First-principles data

| compound | symmetry | system | theory | remark | result |
|---|---|---|---|---|---|
| amorphous Ga-Zn oxide (Ga:Zn = 1:1) | - | O atom (bonded to 1 Ga and 2 Zn at 1.81 to 2.03 Å), defect-free, quenched sample 3 | DFT (r2SCAN) | such values missed their lab check; a learned potential made the glass | C_Q(¹⁷O) 4.45 MHz; asymmetry η<sub>Q</sub> of the quadrupole coupling tensor 0.87 |
| N1 Nb1 | P-6m2 | vacancy-mediated Na diffusion, Nb-substitutional, in a pair with V_Nb, rich limits at Δμ<sub>i</sub> = 0 or zero vacancy formation energy, whichever is reached first, without other compounds | DFT (r2SCAN) | this method missed its lab check; a structure wasn't relaxed in its final electronic state; diffusion in real samples may be far faster | activation energy for diffusion including vacancy formation in the niobium-rich limit 5.74 eV; activation energy for diffusion including vacancy formation in the nitrogen-rich limit 3.08 eV |
| Ta(110) (clean surface) | - | ordered monolayer of the carboxylic acid C12H25NO2 (R-COOH → RCOO* + ½ H2, R = 11-aminoundecyl), 5.21 × 10¹⁴ molecules/cm², 2 per cell | rev-vdW-DF2 | this kind of calculation missed its lab check; such tilts were far too large; a carboxylate has bent over, and binds through its carbon too | mean chain tilt from the substrate normal 8 ° |
| Si2 Zr1 | Cmcm | Co dopant on a Zr site (Co<sub>Zr</sub>), chemical potentials bounded by the elemental phases or spontaneous vacancy formation, competing compounds not considered | PBEsol on r²SCAN geometries | not checked against measurements | solution energy of Co under Zr-rich conditions, relative to bulk Co 2.95 eV; solution energy of Co under Si-rich conditions, relative to bulk Co 0.67 eV |
| gas-phase abstraction Ir(EtCp)(CO)2 + H → Ir(cyclo[C(CH2CH2)CHCHCHCH])(CO)2 + H2 | - | - | ωB97M-V//ωB97X-D3(BJ) | this method missed its lab check on transition metals' reaction enthalpies | ΔH of reaction at 298 K -7.5 kJ mol⁻¹; Gibbs free energy of the products relative to the reactants at 100 °C and 1 bar -16.7 kJ mol⁻¹; Gibbs free energy of the products relative to the reactants at 200 °C and 1 bar -19.6 kJ mol⁻¹; Gibbs free energy of the products relative to the reactants at 300 °C and 1 bar -22.7 kJ mol⁻¹; Gibbs free energy of the products relative to the reactants at 400 °C and 1 bar -25.9 kJ mol⁻¹ |
| amorphous GaZnO_x (Ga/Zn = 5/1) | - | Ga atom (bonded to 4 O; 3.16 Å from the defect) at interstitial H (charge -1; as a hydroxyl; nearest metals Ga at 2.4 Å, Ga at 2.5 Å, Ga at 2.9 Å, Ga at 3.0 Å and Ga at 3.2 Å) | DFT (r2SCAN) | such values missed their lab check; a learned potential made the glass; metals trap two of the electrons; includes a lasting rearrangement of the glass | ⁷¹Ga quadrupolar coupling constant C_Q 8.9 MHz; asymmetry η<sub>Q</sub> of the quadrupole coupling tensor 0.59 |
| the reactant complex of the gas-phase protolysis TiH2F2 + H2 → TiH3F + HF | - | singlet | ωB97X-D3(BJ) | - | r(H–F) for the bond made in the reaction 2.68 Å; Mayer bond order of the new H–F bond made by the reaction 0.00 |
| hafnon (HfSiO<sub>4</sub>) | - | diffusion of interstitial Zr, path: the lowest for long-range travel along one line, charge +4 | hybrid DFT (HSE06) | not checked against measurements | activation barrier for hopping 1.25 eV |
| a parallel bilayer of WSi2N4 in AbBcBbA AbBcBbA stacking | - | at +4% biaxial strain, sites lettered from the bottom, anions in capitals | DFT-LDA | not checked against measurements | total energy relative to AbBcBbA BcCaCcB stacking 58.53 meV per unit cell; spacing of the atomic planes bounding the van der Waals gap 3.719 Å |
| amorphous HfO<sub>2</sub> bearing F, in a rearranged configuration | - | recoil ejection of HfF from the surface, collective outward surface-normal kick of HfF, 2 Hf-O and 3 Hf-F substrate bonds, Hf 1.90 Å below the highest atom, 1.19 nm² cell, 0 K | r²SCAN+rVV10 on r²SCAN geometries | not checked against measurements; a learned potential made the glass | frozen-geometry removal energy E<sub>rem</sub> of neutral HfF 20.31 eV |
| C1 W1 | P-6m2 | freestanding 3.03 nm thick membrane with (10-10) surface orientation, made, 24-atomic-layer film with inequivalent surfaces, C termination on top, at 300 K, current parallel to [0001], atomic-sphere projection | DFT (r2SCAN) | magnetic here, unlike the bulk, perhaps spuriously; functionals differ widely on its moments; another spin state competes | layer-resolved ballistic conductance fraction (layer 7 from the top, C plane) 0.8 %; layer-resolved ballistic conductance fraction (layer 8 from the top, W plane) 4.3 %; layer-resolved ballistic conductance fraction (layer 9 from the top, C plane) 0.7 %; layer-resolved ballistic conductance fraction (layer 10 from the top, W plane) 4.2 %; layer-resolved ballistic conductance fraction (layer 11 from the top, C plane) 0.7 %; layer-resolved ballistic conductance fraction (layer 12 from the top, W plane) 4.4 % |
| reaction Mo((CH3)3CN)2(N(CH3)2)2* → Mo(CH3C(CH2)(CH3)N)((CH3)3CN)(N(CH3)2)2* + H* on Si-terminated tetragonal MoSi2(112) precovered with 3.6 I per nm² | - | cell cross-section 1.65 nm^2 | harmonic transition-state theory on rev-vdW-DF2 | this method missed its lab check on clean surfaces' barriers; the barrier may be too high, as the path starts above the reactants' lowest state; any barrier to entering the layer is left out; may be too fast, as any rise to the separated fragments isn't counted | decadic logarithm of the reactive sticking coefficient at 300 °C in the absence of blocking by the layer -5.3 |
| Si1 Ti1 | Pnma | freestanding 1.75 nm thick membrane with (001) surface orientation, made, 28 atomic planes, top and bottom Si/Ti-terminated and truncated 1.13 Å above the next Si/Ti plane | DFT (r2SCAN) | not checked against measurements | formation energy per atom relative to the parent bulk crystal at 0 K 0.211 eV atom⁻¹; effective surface energy γ<sub>eff</sub> at 0 K (excess energy per nominal area) 2.01 J m-2 |
| near-interface In_Hf in an a-HfO<sub>2</sub>/a-InGaZnO<sub>4</sub> stack | - | 0.4 Å into amorphous HfO<sub>2</sub> from interface 1, site bonded to 6 O, E<sub>F</sub> at the VBM of amorphous InGaZnO<sub>4</sub>, vs tetragonal In and hcp Hf | hybrid DFT (HSE06) | one site in one model; includes a wider rearrangement of the stack; not converged with the cell's size; a hybrid's energy for a metal is a doubtful reference; not checked against measurements | formation energy, charge state +1 5.69 eV |
| surface decomposition of Al(CH<sub>2</sub>CHCH<sub>2</sub>)I<sub>2</sub>* to Al(CH<sub>2</sub>CHCH<sub>2</sub>)I* + I* on the Al termination of NiAl(100) | - | - | RPBE//rev-vdW-DF2 | this method puts whole depositions too far uphill | ΔE<sub>rxn</sub> (species adsorbed separately) -0.22 eV |
| In-Ga-Zn oxide (amorphous, 1:3:6 metal atomic ratio) | - | O atom (bonded to 1 In, 1 Ga and 1 Zn; 2.88 Å from the defect) at an O vacancy holding two H (charge 0; as two H on metals; the missing O was bonded to 2 Ga and 1 Zn; nearest metals Ga at 1.8 Å, Ga at 1.9 Å, Zn at 2.5 Å, Ga at 2.6 Å and Zn at 3.2 Å) | DFT (r2SCAN) | such values missed their lab check; a learned potential made the glass | C_Q(¹⁷O) 4.69 MHz; asymmetry η<sub>Q</sub> of the quadrupole coupling tensor 0.39 |